Calculated properties

Within r2SCAN, interstitial sodium at the 30° Shockley partial with an silicon core in SiC (space group F-43m) (Burgers vector 1/6⟨112⟩, line along ⟨110⟩, glide plane (111), core structure: glide set, with its core atoms paired along the line, one defect per 12.3 Å of line) (remark: this method missed its lab check in Si) is found to have an E_b to the dislocation (q = +1, E_b > 0 attractive) of 3.94 eV.